## intermetallic Sc3Zr(11-20) surface in P-6m2, 4.9 Å thick layer
DFT-PBEsol results
density of states within about 0.2 eV of the Fermi level: 1.582 states/eV per atom

## tungsten arsenide W5As4 in I4/m
r²SCAN+SOC results
density of states within about 0.2 eV of the Fermi level: 0.388 states/eV per atom

## Ba2Au2Sn in Immm, (100) surface, 9.5 Å film
DFT-HSE06 results
remark: doubtful
density of states within about 0.2 eV of the Fermi level: 0.418 states/eV per atom

## palladium nickel antimonide Pd2NiSb6 in P-31m, (10-10) surface plane, 5.7 Å thick layer
DFT-PBEsol results
remark: doubtful
density of states within about 0.2 eV of the Fermi level: 0.501 states/eV per atom

## SrCaAg in I4mm, (100) surface, 5.7 Å film
DFT (LDA) results
density of states within about 0.2 eV of the Fermi level: 0.795 states/eV per atom

## titanium silicide Ti2Si in I4/mcm
HSE12s results
density of states within about 0.2 eV of the Fermi level: 0.355 states/eV per atom

## HfNb3C2N2(010) surface in Cm, 7.7 Å thick layer
HISS results
density of states within about 0.2 eV of the Fermi level: 0.284 states/eV per atom

## zirconium nickel silicide ZrNi2Si2 in P4/nmm, (100) surface plane, 5.7 Å thick layer
OFR2 results
density of states within about 0.2 eV of the Fermi level: 0.616 states/eV per atom

## V2WCr3 in Cmmm, (100) surface, 6.2 Å film
HSEsol results
density of states within about 0.2 eV of the Fermi level: 0.902 states/eV per atom

## ZrIr2Si in Cmcm, (001) surface, 6.9 Å film
DFT-r2SCAN results
density of states within about 0.2 eV of the Fermi level: 0.702 states/eV per atom

## intermetallic Ta2W in P-3m1
DFT-r2SCAN results
density of states within about 0.2 eV of the Fermi level: 0.910 states/eV per atom
mean Fermi velocity: 4.752 10⁵ m/s

## intermetallic Au6Ag5Sn, thin (010)-oriented layer, t_film ≈ 9 Å, surface ∥ parent {11-20}_hex, Cu replacing the outermost Ag
DFT (LDA) results
density of states within about 0.2 eV of the Fermi level: 0.284 states/eV per atom